First-principles data

r2SCAN+rVV10 shifted to the HSE06 gap gives C₁₄H₁₈Br₂N₂S₂ (P-1, No. 2) a refractive index n (λ → ∞) of 1.86, an electronic contribution to the dielectric constant of 3.44, a n at 589 nm of 1.96, a long-wavelength Δn of 0.483, a birefringence Δn at 589 nm of 0.681 and a direct absorption onset at α = 1 μm⁻¹ of 3.09 eV. r2SCAN+rVV10 shifted to the HSE06 gap predicts that HfLi₂Br₆ (P-31m, No. 162) has a refractive index n (λ → ∞) of 1.96, an electronic contribution to the dielectric constant of 3.83, a n at 589 nm of 2.01, a long-wavelength Δn of 0.017, a birefringence Δn at 589 nm of 0.017 and a reciprocal dispersive power of 22. r2SCAN+rVV10 shifted to the HSE06 gap predicts that Bi₃InBa₃ (Cmce, No. 64) has a refractive index n (λ → ∞) of 3.46, an electronic contribution to the dielectric constant of 12.0, a n at 589 nm of 3.80, a long-wavelength Δn of 0.134, a birefringence Δn at 589 nm of 0.063 and a direct absorption onset at α = 1 μm⁻¹ of 0.85 eV. r2SCAN shifted to the HSE06 gap gives TaHfN₃ (Pnma, No. 62) a refractive index n (λ → ∞) of 3.57, an electronic contribution to the dielectric constant of 12.8, a n at 589 nm of 3.78, a long-wavelength Δn of 0.208, a birefringence Δn at 589 nm of 0.846 and a direct absorption onset at α = 1 μm⁻¹ of 0.86 eV. r2SCAN shifted to the HSE06 gap gives Co₂TaScSb₂ (Pmn2₁, No. 31) a refractive index n (λ → ∞) of 4.04, an electronic contribution to the dielectric constant of 16.3, a n at 589 nm of 5.57, a long-wavelength Δn of 0.025, a birefringence Δn at 589 nm of 0.285 and a direct absorption onset at α = 1 μm⁻¹ of 1.80 eV. r2SCAN shifted to the HSE06 gap gives UFeNaN₃ (P2₁/m, No. 11) a refractive index n (λ → ∞) of 2.51, an electronic contribution to the dielectric constant of 6.29, a n at 589 nm of 2.80, a long-wavelength Δn of 0.802, a birefringence Δn at 589 nm of 1.125 and a direct absorption onset at α = 1 μm⁻¹ of 2.36 eV. r2SCAN+U shifted to the HSE06 gap predicts that Ni₃Mo₂O₁₁Te (C2/m, No. 12) has a refractive index n (λ → ∞) of 2.21, an electronic contribution to the dielectric constant of 4.86, a n at 589 nm of 2.29, a long-wavelength Δn of 0.099, a birefringence Δn at 589 nm of 0.113 and a reciprocal dispersive power of 20. r2SCAN shifted to the HSE06 gap predicts that RuRhF₆ (P312, No. 149) has a refractive index n (λ → ∞) of 2.19, an electronic contribution to the dielectric constant of 4.79, a n at 589 nm of 2.47, a long-wavelength Δn of 0.152, a birefringence Δn at 589 nm of 0.289 and a direct absorption onset at α = 1 μm⁻¹ of 2.54 eV. r2SCAN shifted to the HSE06 gap predicts that Na6SnO5 (I4mm) has a refractive index n (λ → ∞) of 1.68, an electronic contribution to the dielectric constant of 2.84, a n at 589 nm of 1.72, a long-wavelength Δn of 0.019, a birefringence Δn at 589 nm of 0.022 and a reciprocal dispersive power of 24. r2SCAN+rVV10 shifted to the HSE06 gap gives C₁₆H₁₆N₂O₄ (P-1, No. 2) a refractive index n (λ → ∞) of 1.80, an electronic contribution to the dielectric constant of 3.25, a n at 589 nm of 1.86, a long-wavelength Δn of 0.447, a birefringence Δn at 589 nm of 0.518 and a reciprocal dispersive power of 18. r2SCAN shifted to the HSE06 gap gives LaAsP (P21/c) a refractive index n (λ → ∞) of 3.83, an electronic contribution to the dielectric constant of 14.6, a n at 589 nm of 4.18, a long-wavelength Δn of 0.332, a birefringence Δn at 589 nm of 0.695 and a direct absorption onset at α = 1 μm⁻¹ of 1.27 eV. r2SCAN+rVV10 shifted to the HSE06 gap gives Al₄MnZnSe₈ (P-4, No. 81) a refractive index n (λ → ∞) of 2.35, an electronic contribution to the dielectric constant of 5.54, a n at 589 nm of 2.46, a long-wavelength Δn of 0.007, a birefringence Δn at 589 nm of 0.007 and a reciprocal dispersive power of 17. r2SCAN shifted to the HSE06 gap+SOC predicts that ScPbCsF₆ (P312, No. 149) has a refractive index n (λ → ∞) of 1.52, an electronic contribution to the dielectric constant of 2.30, a n at 589 nm of 1.54, a long-wavelength Δn of 0.037, a birefringence Δn at 589 nm of 0.038 and a reciprocal dispersive power of 42. r2SCAN+rVV10 shifted to the HSE06 gap predicts that V₂P₄S₁₃ (P-1, No. 2) has a refractive index n (λ → ∞) of 2.30, an electronic contribution to the dielectric constant of 5.28, a n at 589 nm of 2.44, a long-wavelength Δn of 0.237, a birefringence Δn at 589 nm of 0.336 and a direct absorption onset at α = 1 μm⁻¹ of 2.40 eV. r2SCAN shifted to the HSE06 gap predicts that PtPdTeO₆ (P-31c, No. 163) has a refractive index n (λ → ∞) of 2.48, an electronic contribution to the dielectric constant of 6.15, a n at 589 nm of 2.70, a long-wavelength Δn of 0.120, a birefringence Δn at 589 nm of 0.082 and a direct absorption onset at α = 1 μm⁻¹ of 2.68 eV. r2SCAN+U+rVV10 shifted to the HSE06 gap gives V₂TlCsBr₈ (R-3, No. 148) a refractive index n (λ → ∞) of 1.88, an electronic contribution to the dielectric constant of 3.52, a n at 589 nm of 1.95, a long-wavelength Δn of 0.008, a birefringence Δn at 589 nm of 0.012 and a reciprocal dispersive power of 12.